Computed values

compound  system  functional  remark  shortest Ru–Ru bond [Å]  largest bonded Ru–Ru distance [Å]  length of the Ru-N bond to the adsorbed species [Å]
bare Ru(0001)  surface Ru atom (bonded to 9 Ru, and to N of the adsorbate; 0.1 Å above the adsorbate-free surface's top heavy atom) beside reacted SiMe3(NHSiMe3) (split into C5H16NSi2 (on Ru) and CH3 (on Ru)), coverage 0.99 per nm²  r2SCAN+rVV10  other products may be lower  2.60  2.80  2.24